Computed values

Q: What does TPSS give for PtRh3 [P4/mmm, no. 123]?
A: The energy of formation is 0.0 eV per atom.

Task: estimate the DFT (r2SCAN) result for Sr2Ca2SiGeO8 [C2, no. 5].
Answer: energy of formation -3.0 eV per atom

Task: estimate the rMS-RPBEl result for AgAuCuZn [Pmmm, no. 47].
Answer: energy of formation -0.1 eV per atom

Q: What does PET-OMat-S (machine-learned potential) give for NbW2Pt3 [P4/mmm, no. 123]?
A: The energy of formation is -0.3 eV per atom.